Calculations on Ge substituting for Si in Mg3Si2 [P4/mbm] (1 in 16) with r2SCAN meta-GGA yield a substitution energy E_sub of -0.25 eV.